Calculated properties

Formula & Space group & System & Functional & Remark & Result \\
\hline
ZrNbRuC (11$\bar{2}$0) surface & P$\bar{6}$m2 & 6.2 Å film & r2SCAN meta-GGA & - & density of states within about 0.2 eV of the Fermi level 0.553 states/eV per atom \\
SrCuO$_{2}$ & Cmcm & $\mathrm{Rb_{Sr}}$, 1 in 8 & r2SCAN+D3(BJ)-ATM & - & density of states within about 0.4 eV of the Fermi level 0.163 states/eV per atom \\
K$_{2}$PdS$_{2}$ (100) surface & Immm & 5.4 Å film & r2SCAN meta-GGA & - & surface energy 0.93 J/m2 \\
WMo$_{3}$S$_{4}$Se$_{4}$ & Pmm2 & $\mathrm{Bi_{Se}}$ (next to 3 Mo), 1 in 8 & TASK & - & net spin moment of the cell 1.005 μB; largest spin moment on one atom 0.184 μB \\
CoCuSn$_{4}$ (101) surface & P4/mmm & 14.4 Å film & HSE12s & - & calculated band gap 0.00 eV \\
MgZr$_{2}$Mo (110) surface & P4/mmm & 7.2 Å film & r2SCAN meta-GGA & - & work function 4.08 eV \\
Ag$_{5}$Ga$_{4}$ (110) surface & I4/mmm & 14.0 Å film & MS1 & - & work function 4.33 eV \\
ordered ZrS$_{1.5}$Se$_{0.5}$ & C2/m & - & r2SCAN+D3(BJ) & doubtful & mean electron mass 0.49 m_e \\
HfZrN & P2/m & - & OFR2 & - & density of states within about 0.4 eV of the Fermi level 0.676 states/eV per atom; energy of mixing from Hf2N and Zr2N in the P-3m1 structure -0.921 meV/atom \\
Ti$_{2}$Pt$_{2}$Pd & P4/mbm & - & DFT (PBEsol) & without LO-TO splitting & top optical phonon 329 cm-1 \\
Zn2Au4Ce & I4/mmm & - & WC & - & density of states within about 0.4 eV of the Fermi level 1.642 states/eV per atom; largest spin moment on one atom 0.000 μB \\
TaNb$_{2}$Si$_{2}$Ge$_{4}$ & P1 & - & r2SCAN meta-GGA & - & bulk modulus 167 GPa \\